With HSE06, we obtain for a neutral native zinc interstitial (Znᵢ) in Zn₄GeSiO₈ (I4̄) (28-atom cell) a calculated widest gap near the Fermi level of 2.692 eV and a calculated gap between filled and empty levels of 2.692 eV.
With HSEsol, we obtain for a neutral vacancy on the tantalum sublattice (VTa) (site 2 of 2) in LuScTa₂O₈ (C2) (24-atom cell) a calculated widest gap near the Fermi level of 2.855 eV, a calculated gap between filled and empty levels of 0.281 eV, a net spin moment of the cell of 5 μB and a largest spin moment on one atom of 1.148 μB.
With PBE+D3(BJ), we obtain for a neutral Ge interstitial in GeSi2N4 (Pm) (42-atom cell) a calculated widest gap near the Fermi level of 2.026 eV and a calculated gap between filled and empty levels of 1.063 eV.
With PBE, we obtain for BeZnS₂ (P3m1) (under -3% of biaxial strain in the (0001) plane) a calculated widest gap near the Fermi level of 2.807 eV and a calculated gap between filled and empty levels of 2.807 eV.
Calculations on a neutral vacancy on the hafnium sublattice (VHf) in HfTiO₄ (Pmn2₁) (24-atom cell) with HSE06 (remark: doubtful) yield a calculated widest gap near the Fermi level of 2.399 eV. Experimentally, HfTiO4 (orthorhombic, Pbcn) has an optical gap of 3.42 eV (film, as deposited, indirect allowed transition, XPS Hf:Ti 0.48:0.52, optical absorption).
With SCAN, we obtain for fluorite CeO₂ a calculated widest gap near the Fermi level of 2.223 eV and a calculated gap between filled and empty levels of 2.223 eV. Measurements on it find a band gap of 3.2 eV (cubic).
Calculations on substitutional bromine on the chlorine site (BrCl) (3-fold site) in cotunnite-type SnCl₂ (Pnma) (1 in 16) with PBE0 yield a calculated widest gap near the Fermi level of 4.602 eV and a calculated gap between filled and empty levels of 4.602 eV. In the lab, undoped SnCl2 (Pnma) shows a band gap of 3.9 eV.
With AM05, we obtain for substitutional gallium on the germanium site (GaGe) (site 1 of 4) in Sn₃Ge₄SeTe₆ (Cm) (1 in 12) a calculated widest gap near the Fermi level of 0.276 eV and a calculated gap between filled and empty levels of 0.000 eV.
With PBEsol, we obtain for substitutional titanium on the scandium site (TiSc) (site 3 of 3) in Sc₃Zn₂InO₈ (Cm) (1 in 6) a calculated widest gap near the Fermi level of 2.336 eV and a calculated gap between filled and empty levels of 0.000 eV.
With HSE06@PBE, we obtain for a neutral native oxygen interstitial (Oᵢ) in Hf₂GeSiO₈ (I4̄) (24-atom cell) a calculated widest gap near the Fermi level of 6.548 eV and a calculated gap between filled and empty levels of 6.548 eV.
Calculations on a neutral vacancy on the magnesium sublattice (VMg) in Mg₂NCl (R3̄m) (28-atom cell) with PBE0@PBE yield a calculated widest gap near the Fermi level of 2.994 eV, a calculated gap between filled and empty levels of 1.304 eV, a net spin moment of the cell of 2 μB and a largest spin moment on one atom of 0.155 μB.
Calculations on substitutional sulfur on the bromine site (SBr) in Cs₂PdBr₄ (P4/mmm) (1 in 16) with HSE06@PBE (remark: doubtful) yield a calculated widest gap near the Fermi level of 1.544 eV.
With PBEsol, we obtain for InAl₂N₃ (Cmc2₁) (remark: doubtful: it relaxed to a cell whose proportions differ from the given one's by over 8%) a calculated widest gap near the Fermi level of 1.504 eV and a calculated gap between filled and empty levels of 1.504 eV.
With WC, we obtain for a neutral vacancy on the germanium sublattice (VGe) in Ge₃Si₃N₈ (P6̄) (28-atom cell) a calculated widest gap near the Fermi level of 2.326 eV and a calculated gap between filled and empty levels of 0.000 eV.
Calculations on a neutral vacancy on the oxygen sublattice (VO) (site 2 of 4) in NaLiI₆O₁₆ (P4̄) (24-atom cell) with r2SCAN yield a calculated widest gap near the Fermi level of 2.062 eV and a calculated gap between filled and empty levels of 2.062 eV.
With r2SCAN, we obtain for Zr substituting for In in In2GaAlO6 (P-6m2) (1 in 6) a calculated widest gap near the Fermi level of 2.711 eV and a calculated gap between filled and empty levels of 0.000 eV.
With HSEsol, we obtain for Hg₂ZnS₃ (P3m1) a calculated widest gap near the Fermi level of 0.831 eV and a calculated gap between filled and empty levels of 0.831 eV.
Calculations on a neutral native germanium interstitial (Geᵢ) in GeSi₄ (C2/m) (30-atom cell) with PBEsol (remark: doubtful) yield a calculated widest gap near the Fermi level of 0.213 eV. In the lab, Si0.8Ge0.2 (alloy, amorphous) shows an optical gap of 1.62 eV (film, hydrogenated (a-Si1-xGex:H), glow discharge).
With PBE, we obtain for substitutional silicon on the aluminum site (SiAl) (site 1 of 2) in InAl₂GaO₆ (R3) (25% Si) a calculated widest gap near the Fermi level of 2.409 eV and a calculated gap between filled and empty levels of 0.000 eV.
Calculations on a neutral Se vacancy (site 2 of 3) in W4S5Se3 (P3m1) (36-atom cell) with vdW-DF-cx yield a calculated widest gap near the Fermi level of 0.412 eV and a calculated gap between filled and empty levels of 0.069 eV.
Calculations on O3-type NaCrS₂ with r²SCAN+rVV10 yield a calculated widest gap near the Fermi level of 1.759 eV and a calculated gap between filled and empty levels of 1.759 eV.
Calculations on a neutral sulfur-on-molybdenum antisite defect (SMo) in 2H-MoS₂ (P6₃/mmc) (under +1% of biaxial strain in the (0001) plane, 24-atom cell) with HSE06 (remark: doubtful) yield a calculated widest gap near the Fermi level of 0.496 eV.
Calculations on substitutional gallium on the zinc site (GaZn) (site 1 of 3) in 6H-ZnS (16.7% Ga) with PBE yield a calculated widest gap near the Fermi level of 1.129 eV and a calculated gap between filled and empty levels of 0.000 eV. Measurements on undoped ZnS (6H, P63mc) find a band gap of 3.84 eV.
With PBEsol, we obtain for a neutral aluminum-on-indium antisite defect (AlIn) in Ga₂AlInO₆ (R3) (40-atom cell) a calculated widest gap near the Fermi level of 2.678 eV and a calculated gap between filled and empty levels of 2.678 eV.
Calculations on a neutral zirconium-on-silicon antisite defect (ZrSi) in ZrSiC₂ (R3m) (28-atom cell) with HSE06 yield a calculated widest gap near the Fermi level of 1.509 eV and a calculated gap between filled and empty levels of 1.509 eV.
With HSE06, we obtain for substitutional platinum on the copper site (PtCu) in Cu₂InGaO₄ (P3̄m1) (1 in 8) (remark: doubtful) a calculated widest gap near the Fermi level of 0.566 eV.
With HSE06, we obtain for alpha-PbO2-type GeO₂ a calculated widest gap near the Fermi level of 3.679 eV and a calculated gap between filled and empty levels of 3.679 eV. When GeO2 (rutile, P42/mnm) is measured, the band gap is 4.68 eV.
With HSE06, we obtain for a neutral vacancy on the oxygen sublattice (VO) (3-fold site) in InCu₇O₄ (P2/m) (24-atom cell) a calculated widest gap near the Fermi level of 0.734 eV and a calculated gap between filled and empty levels of 0.734 eV.
Calculations on substitutional iodine on the sulfur site (IS) (site 3 of 5) in Cd₈S₅Se₃ (P3m1) (1 in 15) with PBE+D3 yield a calculated widest gap near the Fermi level of 0.601 eV and a calculated gap between filled and empty levels of 0.000 eV.
With r2SCAN, we obtain for GaAl2P3 (P3m1) a calculated widest gap near the Fermi level of 1.906 eV and a calculated gap between filled and empty levels of 1.906 eV.
With r2SCAN, we obtain for substitutional phosphorus on the carbon site (PC) (site 3 of 8) in SnSi₇C₈ (Cm) (1 in 16) a calculated widest gap near the Fermi level of 1.011 eV and a calculated gap between filled and empty levels of 0.000 eV.
With PBE, we obtain for substitutional indium on the silicon site (InSi) (site 1 of 2) in HfZrSi₂O₈ (I4̄) (1 in 4) (remark: doubtful) a calculated widest gap near the Fermi level of 4.186 eV.